DFT results

DFT-HSE06 predicts that a (010) slab of monoclinic InLaO<sub>3</sub> [P2<sub>1</sub>/m, no. 11] (film thickness 8.2 Å) has an E<sub>vac</sub> − E<sub>CBM</sub> of 2.13 eV.
DFT-PBEsol predicts that a (001) slab of orthorhombic InSc<sub>2</sub>N<sub>3</sub> [Cmcm, no. 63] (film thickness 6.8 Å) has an E<sub>vac</sub> − E<sub>CBM</sub> of 2.66 eV.
HISS predicts that the (100) surface of Cs2MoOBr5 [I4mm] (3.7 Å film) has an E<sub>vac</sub> − E<sub>CBM</sub> of 3.72 eV.
DFT-PBEsol gives the (110) surface of NiAlS2 [I-42d] (7.3 Å film) an E<sub>vac</sub> − E<sub>CBM</sub> of 5.33 eV.
r2SCAN+D4 gives a (11-20) slab of rhombohedral MgS<sub>2</sub> [R-3m, no. 166] (film thickness 5.9 Å) an E<sub>vac</sub> − E<sub>CBM</sub> of 3.56 eV.
DFT-r2SCAN gives the (010) surface of Ge5S2SeTe2 [Cm] (5.9 Å film) an E<sub>vac</sub> − E<sub>CBM</sub> of 4.57 eV.
DFT-r2SCAN predicts that a (100) slab of orthorhombic Zn<sub>2</sub>HgS<sub>2</sub>Te [Imm2, no. 44] (film thickness 4.0 Å) has an E<sub>vac</sub> − E<sub>CBM</sub> of 3.49 eV.
DFT-HSE06 predicts that a (010) slab of orthorhombic ordered Sc<sub>0.6</sub>Ga<sub>0.2</sub>Al<sub>0.2</sub>N [Imm2, no. 44] (film thickness 4.4 Å) has an E<sub>vac</sub> − E<sub>CBM</sub> of 2.14 eV.
rev-vdW-DF2 gives a two-dimensional crystal of rhombohedral ScSbSe<sub>3</sub> [R3m, no. 160] (1-layer) (remark: doubtful) an E<sub>vac</sub> − E<sub>CBM</sub> of 5.26 eV.
rVV10 gives a two-dimensional crystal of monoclinic CaOBr [C2/m, no. 12] (1-layer) an E<sub>vac</sub> − E<sub>CBM</sub> of 5.03 eV.
DFT (LDA) gives a (11-20) slab of rhombohedral ordered Ga<sub>0.5</sub>Al<sub>0.5</sub>P [R-3m, no. 166] (film thickness 5.8 Å) an E<sub>vac</sub> − E<sub>CBM</sub> of 4.98 eV.
HISS gives a (100) slab of orthorhombic ordered GaAs<sub>0.5</sub>Sb<sub>0.5</sub> [Pmn2<sub>1</sub>, no. 31] (film thickness 4.2 Å) an E<sub>vac</sub> − E<sub>CBM</sub> of 3.63 eV.
HISS predicts that a (11-20)-oriented film of InCdPSe (film thickness ~8 Å, plane indexed on the ordered lattice, As replacing the outermost P atoms) has an E<sub>vac</sub> − E<sub>CBM</sub> of 3.70 eV.
DFT-PBEsol predicts that a neutral Te monovacancy (site 2 of 6) in a sheet of Ga<sub>2</sub>InTe<sub>3</sub> (supercell of 36 atoms) (remark: doubtful) has an E<sub>vac</sub> − E<sub>CBM</sub> of 3.86 eV.
DFT-PBEsol predicts that a (11-20) slab of rhombohedral CaRbCl<sub>3</sub> [R3c, no. 161] (film thickness 11.3 Å) has an E<sub>vac</sub> − E<sub>CBM</sub> of 2.19 eV.
HSEsol predicts that the (100) surface of BeZn3Se4 [I-42m] (11.0 Å film) has an E<sub>vac</sub> − E<sub>CBM</sub> of 4.76 eV.
HSEsol gives a (100) slab of orthorhombic ordered Si<sub>0.5</sub>Ge<sub>0.5</sub> [Pnnm, no. 58] (11.1 Å thick hydrogen-passivated film) an E<sub>vac</sub> − E<sub>CBM</sub> of 3.39 eV.
rVV10 predicts that a two-dimensional crystal of monoclinic PtVSSe<sub>3</sub> [Cm, no. 8] (1-layer) (remark: doubtful) has an E<sub>vac</sub> − E<sub>CBM</sub> of 5.20 eV.
r2SCAN+D4 predicts that a two-dimensional crystal of monoclinic ordered Sb<sub>2</sub>S<sub>0.5</sub>Te<sub>2.5</sub> [Cm, no. 8] (3 ML) (remark: doubtful) has an E<sub>vac</sub> − E<sub>CBM</sub> of 4.18 eV.
DFT-HSE06 gives the (11-20) surface of SrPtWO6 [P312] (7.9 Å film) (remark: doubtful: a missing or small moment may come from starting with too little spin, or none) an E<sub>vac</sub> − E<sub>CBM</sub> of 5.20 eV.
DFT-PBEsol gives a (100) slab of orthorhombic Rb<sub>4</sub>FrH<sub>5</sub> [Immm, no. 71] (film thickness 6.4 Å) an E<sub>vac</sub> − E<sub>CBM</sub> of 1.28 eV.
r2SCAN+D3(BJ) predicts that a two-dimensional crystal of monoclinic SnZrSe<sub>4</sub> [P2<sub>1</sub>/m, no. 11] (2 ML) has an E<sub>vac</sub> − E<sub>CBM</sub> of 5.27 eV.
DFT-HSE06 gives a (010) slab of orthorhombic Sc<sub>2</sub>Te<sub>3</sub> [Immm, no. 71] (film thickness 11.5 Å) an E<sub>vac</sub> − E<sub>CBM</sub> of 4.25 eV.
r2SCAN+D3(BJ)+SOC predicts that the (100) surface of perovskite SrHfS3 [Pnma] (14.1 Å film) has an E<sub>vac</sub> − E<sub>CBM</sub> of 4.31 eV.